formula	symmetry	functional	harmonic mean of the directional hole effective masses [mₑ]
C8O4Se2	Pca21	TASK	1.849